Calculated properties

Calculations on AgCuZn2 in Pmmn with PET-OMat-S (machine-learned potential) yield a volume of 14.6 Å³ per atom.
Calculations on Sc3GaN4 in Pmmn with r²SCAN yield a theoretical band gap of 0.87 eV.